DFT results

With r2SCAN meta-GGA, we obtain for SrRh2P2 (I4/mmm, No. 139) an a-axis resistivity at room temperature of 34 μΩ-cm and a resistivity ρc at room temperature of 45 μΩ-cm.
With r2SCAN meta-GGA, we obtain for NaCl-type thulium nitride (remark: without LO-TO splitting) a top zone-centre optical mode of 197 1/cm.